First-principles data

r²SCAN run on Ca2AsF (#59) finished: density = 3.245 g/cm³, mean distance to the nearest neighbour = 2.655 Å, lattice constant a = 3.975 Å, lattice constant b = 4.331 Å, lattice constant c = 10.35 Å, mean distance from the As site to its 7 nearest neighbours = 3.001 Å
r²SCAN run on TaRuCoPt (#10) finished: density = 15.99 g/cm³, mean distance to the nearest neighbour = 2.655 Å, mean distance from Ta to its 12 nearest neighbours = 2.702 Å
r²SCAN run on Ag3Sn (#194) finished: density = 9.741 g/cm³, mean distance to the nearest neighbour = 2.952 Å, lattice constant a = 6.026 Å, lattice constant c = 4.795 Å, mean distance from the Ag site to its 12 nearest neighbours = 2.984 Å; vs lab value: a = 2.98 Å (hcp); Ag3Sn (Cu3Ti type (oP8), Pmmn): density 9.93 g/cm³
r²SCAN run on LaLiZn2Al (#44) finished: density = 4.975 g/cm³, mean distance to the nearest neighbour = 2.695 Å, lattice constant a = 4.383 Å, lattice constant b = 4.422 Å, lattice constant c = 10.46 Å, mean distance from the Li site to its 5 nearest neighbours = 2.602 Å
r²SCAN run on NbMo4Pt2Al (#115) finished: density = 11.83 g/cm³, mean distance to the nearest neighbour = 2.542 Å, lattice constant a = 4.949 Å, lattice constant c = 5.123 Å, mean distance from the Al site to its 14 nearest neighbours = 2.894 Å
GGA-PBEsol run on nickel(II) metavanadate (NiV2O6) (#12) finished: density = 3.857 g/cm³, mean distance to the nearest neighbour = 1.720 Å, lattice constant a = 9.631 Å, lattice constant b = 3.226 Å, lattice constant c = 7.111 Å, β of the conventional cell = 91.15 °
r²SCAN run on TaPd3 (#59) finished: density = 13.65 g/cm³, mean distance to the nearest neighbour = 2.744 Å, lattice constant a = 4.563 Å, lattice constant b = 5.489 Å, lattice constant c = 4.860 Å, mean distance from the Pd site to its 12 nearest neighbours = 2.783 Å
r²SCAN run on Y2ZrInN (#123) finished: density = 6.335 g/cm³, mean distance to the nearest neighbour = 2.523 Å, lattice constant a = 4.808 Å, lattice constant c = 4.511 Å, mean distance from the Zr site to its 2 nearest neighbours = 2.256 Å
HSE run on TiMnRhGe (F-43m), +0.8% biaxial strain in the (001) plane finished: density = 8.783 g/cm³, mean distance to the nearest neighbour = 2.576 Å, shortest distance from Ge to its first shell of neighbours = 2.576 Å, longest distance from Ge to its first shell of neighbours = 2.576 Å, strain normal to the (001) plane = -0.562 %
r²SCAN run on TiRuAl2 (#187) finished: density = 5.554 g/cm³, mean distance to the nearest neighbour = 2.620 Å, lattice constant a = 2.880 Å, lattice constant c = 8.446 Å, mean distance from the Ru site to its 12 nearest neighbours = 2.715 Å
r²SCAN run on BaAg4La (F-43m) finished: density = 7.989 g/cm³, mean distance to the nearest neighbour = 3.126 Å, lattice constant a = 8.379 Å, mean distance from the Ag site to its 6 nearest neighbours = 2.963 Å
r²SCAN run on SnGe2SiTe8 (#81) finished: density = 4.921 g/cm³, mean distance to the nearest neighbour = 2.577 Å, lattice constant a = 6.490 Å, lattice constant c = 10.52 Å, mean distance from the Te site to its 2 nearest neighbours = 2.625 Å